Relaxed structures from a DFT study of the aqueous cleavage of the Ge-O bond of Ge(OH)3-OGe(OH)3 (a cluster model of GeO2) by acid hydrolysis with H3O⁺; 6 further explicit waters

They can include metastable forms and fragments. Learned potentials proposed many of the starting structures.

The reactants' complex (2 Ge, 21 H and 14 O atoms, charge +1, singlet), relaxed in B3LYP-D4 in a continuum of water:
37
pbc="F F F"
O -3.398 -0.485 -0.525
Ge -1.846 -0.751 0.247
O -2.237 -1.332 1.856
O -0.785 -1.882 -0.664
O -0.838 0.721 0.367
Ge -0.571 2.047 -0.79
O 1.07 2.585 -0.345
O -1.786 3.323 -0.676
O -0.693 1.502 -2.464
O 2.749 -0.655 1.177
O 0.015 -1.856 3.273
O 2.832 0.601 -1.07
O -3.154 0.406 -3.041
O 1.314 -2.725 0.988
O 0.842 -0.66 -2.61
O 0.93 0.628 2.505
H -3.333 -0.16 -1.468
H -1.44 -1.565 2.402
H -1.264 -2.665 -0.985
H 1.284 3.464 -0.701
H -1.839 3.721 0.209
H -0.102 0.7 -2.614
H 1.093 1.479 2.941
H 0.861 -2.631 1.858
H 2.845 -0.188 0.274
H -0.029 -2.137 4.2
H 0.395 -0.949 3.269
H 2.315 1.417 -0.862
H 3.696 0.895 -1.398
H -2.296 0.88 -2.932
H -3.801 1.095 -3.258
H 0.611 -2.502 0.335
H 2.208 -1.539 1.036
H 0.335 -1.176 -1.947
H 1.628 -0.327 -2.125
H 0.258 0.792 1.802
H 2.129 -0.073 1.734

The products' complex (2 Ge, 21 H and 14 O atoms, charge +1, singlet), relaxed in B3LYP-D4 in a continuum of water:
37
pbc="F F F"
O -3.703 -0.642 -3.193
Ge -2.821 -0.311 -1.688
O -3.859 0.685 -0.661
O -2.494 -1.94 -1.095
O -1.332 0.632 -1.953
Ge -0.767 1.704 1.616
O -0.099 2.901 2.734
O -0.197 2.052 -0.021
O -0.193 0.191 2.323
O -0.656 -2.025 0.905
O 2.254 1.383 -0.94
O -2.551 1.75 1.505
O 3.195 -0.516 0.519
O 2.44 -0.016 2.885
O 1.033 -0.546 -2.517
O 1.63 -2.293 -0.545
H -4.031 0.166 -3.621
H 1.456 0.061 2.776
H -1.846 -1.958 -0.344
H -0.342 3.812 2.499
H -0.692 1.541 -0.726
H -0.407 -0.625 1.787
H 0.186 -2.219 0.421
H -0.807 -2.785 1.488
H 2.645 -1.292 0.16
H 1.413 1.73 -0.541
H 2.795 2.153 -1.173
H -3.375 1.063 0.115
H -2.99 1.464 2.324
H -0.545 0.103 -2.251
H 2.892 0.294 -0.027
H 2.913 -0.347 1.505
H 2.582 -0.741 3.513
H 1.309 -0.657 -3.44
H 1.579 0.189 -2.152
H 1.975 -3.16 -0.811
H 1.411 -1.802 -1.38

An intermediate (2 Ge, 21 H and 14 O atoms, charge +1, singlet), relaxed in B3LYP-D4 in a continuum of water:
37
pbc="F F F"
O -1.517 -1.852 2.321
Ge -0.45 -1.598 0.917
O -1.388 -1.491 -0.597
O 0.632 -2.981 0.783
O 0.477 -0.143 1.237
Ge 0.358 1.617 0.99
O -1.082 1.707 2.518
O -0.993 2.292 0.005
O 1.364 2.645 2.051
O 2.231 -2.424 -1.375
O 0.721 1.054 -2.836
O 1.629 1.635 -0.371
O 0.219 -1.415 -2.627
O 3.545 -0.29 -0.505
O -3.046 0.59 -0.507
O -3.269 0.328 2.221
H -1.922 -2.736 2.33
H 2.855 0.415 -0.399
H 1.254 -2.882 0.018
H -0.739 1.36 3.359
H -0.655 2.532 -0.874
H 0.89 2.967 2.834
H -2.368 1.303 -0.395
H 2.792 -1.655 -1.058
H 2.827 -3.052 -1.811
H 0.44 -0.406 -2.759
H 1.421 1.252 -3.476
H -3.422 0.387 1.251
H 2.075 2.495 -0.422
H 1.087 1.304 -1.943
H 1.05 -1.847 -2.217
H 3.907 -0.427 0.384
H -0.481 -1.451 -1.888
H -3.605 0.845 -1.256
H -2.048 -0.738 -0.609
H -2.835 -0.544 2.341
H -1.956 1.205 2.367

An intermediate (2 Ge, 21 H and 14 O atoms, charge +1, singlet), relaxed in B3LYP-D4 in a continuum of water:
37
pbc="F F F"
O -0.385 2.695 -0.206
Ge 0.393 1.773 -1.49
O -0.181 2.364 -3.042
O 2.156 1.842 -1.502
O -0.056 0.017 -1.316
Ge 0.665 -1.422 -0.206
O 0.235 -2.687 -1.373
O 2.257 -0.579 -0.202
O -0.471 -1.147 1.135
O -0.098 1.354 2.12
O -3.141 -1.28 0.345
O 1.577 -2.909 0.829
O -2.356 -0.403 -2.074
O 2.404 -2.01 3.106
O 2.503 0.636 2.307
O -2.93 2.147 -2.964
H -0.289 2.257 0.682
H 2.472 -1.037 2.956
H 2.491 1.021 -1.075
H -0.223 -2.328 -2.151
H 3.001 -1.198 -0.123
H -0.412 -0.222 1.493
H -0.534 1.639 2.937
H 0.861 1.237 2.334
H -2.707 0.477 -2.349
H -3.648 -0.675 0.907
H -2.22 -1.248 0.697
H -1.17 2.369 -3.08
H 1.043 -3.713 0.94
H -1.078 -0.176 -1.665
H -2.811 -0.662 -1.228
H 1.879 -2.608 1.759
H 1.748 -2.116 3.814
H 2.549 0.369 1.362
H 3.26 1.222 2.461
H -3.354 2.766 -2.348
H -3.429 2.233 -3.793

An intermediate (2 Ge, 21 H and 14 O atoms, charge +1, singlet), relaxed in B3LYP-D4 in a continuum of water:
37
pbc="F F F"
O -1.451 2.397 -0.404
Ge 0.244 1.999 -0.591
O 0.538 2.457 -2.285
O 1.348 2.8 0.526
O 0.55 0.229 -0.364
Ge 2.375 -0.751 0.202
O 3.013 -0.278 -1.398
O 3.902 -1.51 0.836
O 1.272 -2.188 0.256
O -2.39 1.148 1.766
O -1.183 0.796 -3.788
O 2.242 0.436 1.561
O -0.132 0.132 3.013
O -0.726 -2.048 1.89
O -2.7 -1.242 0.415
O -1.192 -1.055 -1.836
H -1.839 2.01 0.428
H -1.544 -1.812 1.333
H 1.813 2.103 1.049
H 2.316 0.041 -1.993
H 4.349 -2.044 0.162
H 1.79 -2.988 0.447
H -2.673 0.304 1.343
H -3.164 1.492 2.237
H -0.857 0.679 2.633
H -0.583 1.453 -3.372
H -2.016 1.271 -3.932
H 1.472 2.382 -2.541
H 3.031 0.389 2.127
H -0.074 -0.341 -0.919
H 0.688 0.369 2.521
H 0.042 -2.161 1.231
H -0.485 -1.177 2.422
H -3.498 -1.786 0.324
H -2.291 -1.179 -0.486
H -0.909 -1.903 -2.211
H -1.279 -0.423 -2.601

An intermediate (2 Ge, 21 H and 14 O atoms, charge +1, singlet), relaxed in B3LYP-D4 in a continuum of water:
37
pbc="F F F"
O -1.698 2.679 -0.205
Ge -0.857 1.367 -1.047
O -1.965 0.033 -1.466
O -0.455 1.965 -2.694
O 0.518 0.889 -0.105
Ge 2.027 -0.191 -0.015
O 2.637 0.495 -1.611
O 3.576 -1.214 0.232
O 0.954 -1.702 -0.108
O -2.182 1.624 2.283
O 1.106 0.038 -3.596
O 2.336 0.59 1.604
O 0.121 0.308 3.108
O -0.796 -1.701 1.78
O -3 -0.624 1
O -0.275 -1.824 -2.587
H -1.883 2.417 0.732
H -1.703 -1.371 1.446
H 0.037 2.803 -2.681
H 3.556 0.221 -1.766
H 3.753 -1.797 -0.522
H 1.499 -2.496 0.025
H -2.913 0.22 1.513
H -2.633 2.104 2.993
H -1.346 1.272 2.671
H 0.488 0.821 -3.465
H 1.804 0.193 -2.85
H -1.047 -1.281 -2.298
H 3.134 0.209 2.004
H 0.981 0.484 2.632
H 0.341 0.189 4.044
H -0.149 -1.739 0.986
H -0.437 -0.954 2.384
H -3.859 -1.013 1.229
H -2.432 -0.29 -0.658
H 0.213 -1.939 -1.736
H 0.548 -0.785 -3.257
